r²SCAN gives an O guest atom in an interstitial hole of the asymmetric 22° (10 -9 -1 7)/(5 -11 6 7) grain boundary of A3 (hcp) Ru (site ranked 1 of 136 from the most stable by a learned potential, 0.84 solute atoms per nm²) (remark: not checked against measurements) a segregation energy vs. lowest-energy bulk site in Ru (E_seg < 0: bound) of -2.43 eV.